gaseous VPhCl3
functional: PBE0-D3(BJ)
interatomic distance between the central vanadium atom and the carbon atom of the ligand: 1.962 Å
interatomic distance between the central vanadium atom and the chlorine atom of the ligand: 2.140 Å
IAO charge on the central V: 1.19 e
net atomic charge of the central vanadium atom by Bader partitioning: 1.82 e

germanium (space group Fd-3m) with a substitutional antimony concentration of 1.4×10²¹ atoms/cm³ (3.12 at.%), periodic neutral impurities, r2SCAN lattice of the undoped host, spin-orbit coupling neglected, conduction band minimum taken at the L point
functional: HSE06 on r2SCAN geometries
remark: not checked against measurements
ΔE of the lowest split CBM level (doped minus undoped): -0.128 eV
spectral weight of the lowest CBM-derived level: 25 %
ΔE of the second-lowest split CBM level (doped minus undoped): -0.064 eV
unfolded spectral weight of the second-lowest component of the split conduction band minimum: 75 %

loss of one O atom from adsorbed CH₃C(C)O to the surface, forming CH₃CC* and O*, on Al-terminated RuAl(100)
functional: harmonic transition-state theory on optB88-vdW//rev-vdW-DF2
remark: the same calculation in rev-vdW-DF2 missed its lab check on barriers
lg(k_fwd/s⁻¹) at 200 °C: -0.5
lg(k_fwd/s⁻¹) at 300 °C: 1.9
lg(k_fwd/s⁻¹) at 400 °C: 3.5
log10 of the reverse rate constant in s⁻¹ at 300 °C, per site at unit coverages: 2.6

pair of neutral V and Hf atoms in vacuum, pair energy minus the sum of the isolated-atom energies, lowest state found
functional: scalar-relativistic ωB97M-V
remark: not checked against measurements
E_int at R = 0.7 Å: 630.1 eV
E_int at R = 0.8 Å: 359.9 eV
E_int at R = 0.9 Å: 209.0 eV